Calculated properties

With hybrid DFT (HSE06), we obtain for Ag3W2O8 (C2/m) a heat of formation of -1.29 eV per atom.
With DFT (r2SCAN), we obtain for Li7O2 (Pmmn) a heat of formation of -1.27 eV per atom.